First-principles data

K2PtS2 (space group Immm) / PBEsol, on the structure from r2SCAN+rVV10, of the electrons alone / refractive index calculated with the PBEsol functional 2.354 / PBEsol birefringence 0.933
V2ZrO6Br2 (space group P-3m1, no. 164) / PBEsol, on the structure from r2SCAN, of the electrons alone / refractive index calculated with the PBEsol functional 2.140 / PBEsol birefringence 0.050
SnCaP2Se6 (space group P-1, no. 2) / PBEsol, on the structure from r2SCAN, of the electrons alone, at long wavelengths / refractive index calculated with the PBEsol functional 3.040 / PBEsol birefringence 0.132